Task: estimate the r²SCAN result for Ru4Rh3 in P6_3/m.
Answer: mean atomic volume 13.6 Å³ per atom

Task: estimate the GGA-PBEsol result for a selenium substitutional on boron (Se_B) (site 1 of 4) in Fe5NiB6 in Amm2 (1 out of 18).
Answer: density of electronic states g(E) within roughly 0.4 eV on either side of the Fermi level 0.667 states/eV per atom, spin polarization near the Fermi level -24.13 %, total spin magnetic moment of the cell 8.671 Bohr magnetons and maximum spin magnetic moment on a single atom 0.769 Bohr magnetons

Q: What does HSE give for a (0001) film of CoCu4 (about 10 Å thick ({111} on the underlying cubic axes), with Ag for the outermost Cu) (remark: doubtful)?
A: The electron work function is 4.52 eV.

Q: What does HSE give for MgCdSSe (110) in P4/mmm (13.6-Å-thick slab)?
A: The VBM depth below vacuum is 5.32 eV.

Q: What does MACE-MPA-0 (machine-learned potential) give for Sn substituting for As in lautite (CuAsS) in Pnma (1 in 16)?
A: The substitution energy is -0.16 eV.

Q: What does r²SCAN give for ThCr2Si2-type BaRu2As2 (101) (7.8-Å-thick slab)?
A: The density of electronic states g(E) within roughly 0.2 eV on either side of the Fermi level is 0.781 states/eV per atom.

Task: estimate the GGA-PBEsol result for Co2Pt4Ni3 in C2/m.
Answer: bulk modulus 249 GPa

Task: estimate the PET-OMAD-S (machine-learned potential) result for RhPt8Pd2 in C2/m.
Answer: frequency of the lowest Γ-point optical mode (negative values denote imaginary frequencies) 83.89 1/cm

Q: What does SevenNet-l3i5 (machine-learned potential) give for magnesium orthostannate in Pbam?
A: The enthalpy of formation is -2.22 eV atom⁻¹.

Q: What does r²SCAN give for Ti5Si (10-10) in R32 (5.7-Å-thick slab)?
A: The electron work function is 3.31 eV.

Q: What does HSE06+D3(BJ) give for a bismuth substitutional on tellurium (Bi_Te) in 1T-titanium(IV) telluride in P-3m1 (1 out of 18) (remark: doubtful: it includes the strain energy of another functional's geometry)?
A: The substitution energy is 1.25 eV.

Q: What does vdW-DF3-opt1 give for Mn2Fe2Co (0001) in R-3m (9.9-Å-thick slab)?
A: The surface energy per unit area is 2.98 J/m2.

Task: estimate the GGA-PBEsol result for a slab model of the (101) surface of CoIn2 (ca. 8 Å thick).
Answer: density of electronic states g(E) within roughly 0.2 eV on either side of the Fermi level 0.887 states/eV per atom

Task: estimate the rVV10 result for a sheet of MgV2O2F8 in C2/m (3 layers).
Answer: VBM depth below vacuum 9.83 eV

Q: What does GGA-PBEsol give for Ba2SnBi2 (100) in P4/mbm (21.0-Å-thick slab)?
A: The electron work function is 3.05 eV.

Q: What does GGA-PBEsol give for the (001) surface of V4AlSe8 in F-43m (10.1 Å film)?
A: The density of electronic states g(E) within roughly 0.2 eV on either side of the Fermi level is 0.399 states/eV per atom, the spin polarization near the Fermi level is 18.01 % and the maximum spin magnetic moment on a single atom is 1.302 Bohr magnetons.